First-principles data

Crystal, Space group, System, Functional, Result
(101̄0)-oriented Sc₃AgIn₂ surface, P3̄m1, 12.8 Å film, HSEsol, work function 3.63 eV
(101̄0)-oriented Ti₆In₂N surface, P3̄m1, 5.1 Å film, r2SCAN+D3(BJ)-ATM, work function 4.16 eV
MgCd₂Cl₆, C2/m, -, r2SCAN+D4, hole mass (harmonic mean over directions) 1.862 m_e
La₂Sb, P4/nmm, -, DFT-LDA, density of states within about 0.4 eV of the Fermi level 1.250 states/eV per atom